compound  space group  expt.  method  calculated band gap [eV]
copper beryllium tin telluride (Cu2BeSnTe4)  Pmn2_1, orthorhombic  -  HSE06 hybrid DFT  0.4
NaInS2  R-3m  band gap 2.3 eV  DD-RSH-CAM with spin-orbit coupling  3.5
Ti3CuN  Cmcm  -  HSE06 hybrid DFT  0.0
bismuth indium gallium oxide (Bi17In6GaO36)  P1, triclinic  -  r²SCANh  3.4
C6O3N6  P6_3/m, hexagonal  -  an optimally tuned hybrid  5.0
ZrSnB2O6  R-3, rhombohedral  -  r²SCAN+rVV10  3.7
ordered Bi2Te1.5Se1.5  Cm, monoclinic  -  HSE06 hybrid DFT  0.5
cobalt aluminum boride (Co2AlB2)  Cmmm, orthorhombic  -  r2SCAN meta-GGA  0.0